DFT results

compound; system; theory; remark; highest occupied level of the slab (relative to vacuum) [eV]; lowest unoccupied level of the slab (relative to vacuum) [eV]
Si(100)-(2×1), with one Cl on each dimer atom; full inhibitor layer of butanethiol (bound by BuSH + Cl* → C4H9S* + HCl), 1.18 nm² cell, 6.8 molecules per nm²; r2SCAN+rVV10; "the full layer is unfavourable at 200 °C and 100 Pa; this layer may not form"; -4.09; -2.46
amorphous SiO2 with 4.1 OH/nm²; inhibitor layer of (dimethylamino)dimethyl(3,3,3-trifluoropropyl)silane (bound by SiMe2(C2H4CF3)(NMe2) + H* → SiC5H10F3* + C2H7N), supercell area 1.45 nm², surface density 0.7 molecules per nm²; r2SCAN+rVV10; "one patch of a glass that a learned potential made; the slab has a lower form"; -7.47; -1.84